InGa2NAsP [Pm] (on the lattice of InAl2NAsP) was studied in r2SCAN (remark: doubtful: the result may have an error that comes from the set-up or the analysis), where its mean distance from the Ga site to its first shell of neighbours equals 2.282 Å.
Within PBEsol, monoclinic La3Zn2Ga4 [C2/m] is found to have a mean distance from the Ga site to its first shell of neighbours of 2.948 Å.
Within r2SCAN, monoclinic Ga5N3As2 [C2] is found to have a mean distance from the Ga site to its first shell of neighbours of 2.009 Å.
Within rVV10, monoclinic C2H16Ga9N [P2_1] is found to have a mean distance from the Ga site to its first shell of neighbours of 1.625 Å.
tetragonal Ga5N2P2Sb [I-4m2] was studied in r2SCAN (remark: doubtful: a label or description may not fit the structure that was computed), where its mean distance from the Ga site to its first shell of neighbours equals 2.189 Å.